DFT results

[TM] VMoS2TeSe (space group Pm) (remark: doubtful: it includes the strain energy of another functional's geometry): VMoS2Te2–VMoS2Se2 mixing energy (R3m endmembers as reference) = -2.538 meV atom⁻¹